{"formula": "Sc-Ir-Ga compound ScIr2Ga4", "sg": "R-3m, #166", "case": "(0001) facet, 20.7 Å thin film", "xc": "PBEsol", "surface energy γ [J/m2]": 1.48}
{"formula": "Ba-Mg-Ga compound Ba2Mg6Ga3", "sg": "P31m, #157", "case": "lead-on-gallium substitution, site fraction 1/9", "xc": "SCAN", "remark": "doubtful: it includes the strain energy of another functional's geometry", "substitutional energy [eV]": -0.83}
{"formula": "Ti-Nb-Sn compound Ti2NbSn", "sg": "Ama2, #40", "case": "(110) facet, 6.4 Å thin film", "xc": "r2SCAN", "WF [eV]": 3.80}
{"formula": "MoVNbHfO6", "sg": "R3, #146", "xc": "HSE06", "remark": "doubtful: the cells may be in different spin or electronic states, so their differences needn't come from the stated change", "computed band-gap energy [eV]": 0.00}
{"formula": "Mg-La-Cu compound Mg6LaCu2", "sg": "P4/mmm, #123", "case": "manganese-on-copper substitution, 25% Mn-doped", "xc": "r2SCAN", "remark": "doubtful: the k-mesh, or the interpolation on it, may be too coarse", "electronic density of states near the Fermi level (within about 0.4 eV) [states/eV per atom]": 0.503, "spin polarization near E_F [%]": -2.69}
{"formula": "Ge9Si5", "sg": "Cm, #8", "case": "tin-on-silicon substitution (site 2 of 5), site fraction 1/15", "xc": "r²SCANh", "computed max. energy gap near E_F [eV]": 1.146, "computed electronic gap between occupied and empty levels [eV]": 1.146}
{"formula": "Z phase (CrNbN)", "case": "antimony-on-niobium substitution, site fraction 1/8", "xc": "r2SCAN", "electronic density of states near the Fermi level (within about 0.4 eV) [states/eV per atom]": 0.430}
{"formula": "Hf6VAs2", "sg": "P-62m", "case": "(10-10) surface, 12.7 Å film", "xc": "HISS", "computed band-gap energy [eV]": 0.00}